Simulation summary

Ti7Pd9Sb9 (C2); DFT-PBEsol; cell volume per atom 21 Å³/atom
BaMgBiH(103) (P4/nmm); DFT-r2SCAN (remark: may be polar); E_surf 0.6 J m-2
ZrO2 (Pca21); G0W0 from r²SCAN, with spin-orbit coupling where it matters, at 300 K; G0W0 hole density-of-states effective mass 2.36 m_e
BaLa2ZnTe5 (I4/mcm), temperature: 900, bands: hse06, carriers: electrons, doping: 19; phonons at Γ and the response to a field (r²SCAN); static dielectric constant used in AMSET 25.1; effective polar optical phonon energy 15 meV
SnWO4 (Pnna); perturbation theory (r²SCAN); clamped-ion permittivity ε∞ used for AMSET transport calculations 6.4
TlPbF3 (Pm-3m); r²SCAN+rVV10; cell volume per atom 21 Å³/atom
Sc2HfS5 (C2/m); r²SCAN+rVV10; bulk modulus B0 55 GPa
In2Ta4MoSe10 (P-3m1); rev-vdW-DF2; enthalpy of formation -0.7 eV/atom
CsWReSiN6 (I41/a); DFT-r2SCAN; net spin moment 0.0 μB/atom
Ca2Sc3N4 (R-3m); DFT-r2SCAN; calculated band gap 0.0 eV
Ba2Sr4PbFe4O10Br6 (P-4m2); r²SCAN+U; bulk modulus B0 42 GPa
TlIn2P3S12 (C2); r²SCAN+rVV10; shear modulus μ 14 GPa; modulus of elasticity 35 GPa
3R-MoS2 (R3m); r²SCAN+D4; theoretical density 4.89 g/cc; energy above the lowest-energy combination of other phases -255 meV/atom [measured: density = 5.0098 g/cm³ (3R, single crystal)]
ZrGeO4 (I41/amd); DFT-r2SCAN; shear modulus μ 89 GPa; modulus of elasticity 235 GPa
GaAlS3 (Cc); DFT-r2SCAN; net spin moment 0.0 μB/atom
CoFe3Rh8O16 (Cm); r²SCAN+U; largest local moment 3.33 μ_B; μ0M 0.04 T; energy by which FM order is favored over the best competing order -6 meV per magnetic atom